First-principles data

ZnO (zinc oxide), Hᵢ–Mg(Zn) complex, q = +1, point group Cs by RPBE at r2SCAN's lattice → bond length H-O (at the defect) 0.971 Å, distance H···O (to the nearest acceptor that the defect's H faces) 2.489 Å, mean distance from Mg to 4 O neighbours (for the defect's Mg) 1.955 Å
OCH₃-functionalized α-cristobalite SiO₂(101) (4.9 groups nm⁻²), reaction OMe* + BuSH → SBu* + MeOH (BuSH = butanethiol), in-plane cell area 1.63 nm², pressure of the gas 10 Pa by transition-state theory on optB88-vdW//r2SCAN+rVV10 (remark: r2SCAN+rVV10 missed its lab check on sticking probabilities) → log10 of the net rate per site in s⁻¹, ignoring competing reactions (150 °C) -18.8, log10 of the net rate per site in s⁻¹, ignoring competing reactions (250 °C) -15.5, log10 of the net rate per site in s⁻¹, ignoring competing reactions (350 °C) -13.3, log10 of the net rate per site in s⁻¹, ignoring competing reactions (450 °C) -11.7
β-Si₃N₄ (0001) facet functionalized with NH₂ at 6.0/nm² and NH at 6.0/nm², Hf atom (in C2H11AlHfN3; bonded to 3 N, and to 4 N of the surface) of the adsorbed product of the step Hf-N-H* + AlMe3 → Hf-N-AlMe2* + CH4 (earlier: HfCl4 binds at N-H and loses Cl as HCl, then NH3 replaces the grafted group's Cl with NH2, releasing HCl (three times)), adsorbed at a surface density of 0.67 × 10¹⁴ per cm² by r2SCAN+rVV10 (remark: the product may have lower forms) → shortest bond length Hf-N 1.98 Å, longest bond length Hf-N 2.31 Å, shortest bond length Hf-N (to the surface) 2.19 Å, longest bond length Hf-N (to the surface) 2.66 Å, height above the adsorbate-free surface's top heavy atom 0.7 Å
Ru impurity at the fcc Cu Σ9[11̄0](111)/(1̄1̄5) asymmetric tilt grain boundary, substituted for Cu where the boundary is most open, one solute atom per 1.00 nm² of grain boundary by r2SCAN (remark: this method missed its lab check) → segregation energy from a substitutional site in bulk Cu (negative if bound) -0.15 eV
bare Mo(110), reaction C4H11OSi* + H2 → SiMe3(OMe) + H* at a full inhibitor layer of methoxytrimethylsilane (bound by SiMe3(OMe) → SiC4H11O* + ½ H2; 2.6 per nm²), 1.54 nm² cell by rev-vdW-DF2//r2SCAN+rVV10 (remark: r2SCAN+rVV10 missed its lab check on layers' densities and losses; a barrierless path may exist; a higher saddle may lie on the way; a lower path may exist; the adsorbed molecule has a nearly broken bond; the saddle covers only part of the step) → activation barrier (from the adsorbed state) 0.56 eV
gaseous GeHMe, name: hydrido(methyl)germanium by binary-encounter-Bethe (BEB) theory on Hartree-Fock orbitals with an ωB97M-V threshold (remark: not checked against measurements) → total electron-impact ionization cross section at 10 eV 0.344 Å², total electron-impact ionization cross section at 12 eV 0.962 Å², total electron-impact ionization cross section at 15 eV 1.98 Å², total electron-impact ionization cross section at 20 eV 3.79 Å², total electron-impact ionization cross section at 30 eV 6.04 Å², total electron-impact ionization cross section at 50 eV 7.43 Å²
bcc-Mo(110)/C49-ZrSi₂(001) heterointerface, from bottom to top, interface supercell of 12:3 surface cells, strain no more than 1.9%, close-packed rows 17° off those of the crystal before by LAK + Landauer transport (remark: the same calculation in r2SCAN missed its lab check on sharp joins of pure metals; an idealized interface; may not be converged) → specific resistance 3.21 fΩ m², mean electron reflection probability (incident from the lower Mo) 82.1 %, mean electron reflection probability (incident from the upper ZrSi2) 46.7 %, Landauer conductance per area 0.2006 ×10¹⁵ S/m²
amorphous In2O3, O atom (bonded to 3 In at 2.14 to 2.18 Å), defect-free, quenched sample 1 by r2SCAN (remark: such values missed their lab check; a learned potential made the glass) → quadrupole coupling C_Q of ¹⁷O 4.64 MHz, field-gradient asymmetry η 0.18